- AuIn3La3Pt2 [#189]: r²SCAN energy of formation -1.03 eV/atom
- Al2O8PbTi2 [#147]: r²SCAN energy of formation -2.94 eV/atom
- K3Sc2RhO6 [C2/m]: r²SCAN energy of formation -2.42 eV/atom
- Ho2LaO7Ta [#63]: r²SCAN energy of formation -3.75 eV/atom
- Cl8LiRb3Tl4 [#12]: r²SCAN+rVV10 energy of formation -1.65 eV/atom
- AsC2SbV4 [#187]: r²SCAN energy of formation -0.49 eV/atom
- OsSi4As4 [P1]: r²SCAN energy of formation -0.20 eV/atom
- Rh3ZnIn3 [R-3m]: r²SCAN energy of formation -0.46 eV/atom